Simulation summary

cyclo[C(CH3)(NCH3)N(CH3)SiH] surface species on cobalt (0001) by rev-vdW-DF2 (remark: some starts fell apart, so it may be short-lived) => C-Si bond length within the adsorbate 2.30 Å, Si-H bond length within the adsorbate 1.78 Å, Si-N bond length within the adsorbate 1.70 Å